First-principles data

Rb3La3HfTe8 in R-3m
functional: r2SCAN+rVV10
formation energy from the elements: -1.55 eV per atom

AuSO4 in Pbca
functional: r2SCAN+rVV10
formation energy from the elements: -0.94 eV per atom

NiPd6Sb2 in R-3m
functional: DFT-r2SCAN
formation energy from the elements: -0.27 eV per atom

Mn7F18 in P-1
functional: r2SCAN+U
formation energy from the elements: -2.79 eV per atom

BaNdAgTe2Se in Cmcm
functional: r2SCAN+rVV10
formation energy from the elements: -1.62 eV per atom

Rb3Na2HgF9 in P-3m1
functional: DFT-r2SCAN
formation energy from the elements: -2.35 eV per atom

Ca5Ag4 in C2/m
functional: DFT-r2SCAN
formation energy from the elements: -0.26 eV per atom

Sr5AgO6 in C2/m
functional: DFT-r2SCAN
formation energy from the elements: -2.46 eV per atom